PtAl$_4$Sn intermetallic (P4/mmm) was studied in LDA, where its computed band gap equals 0.00 eV.
A15 Mo$_3$Sn was studied in HSE06, where its formation energy equals 0.05 eV/atom.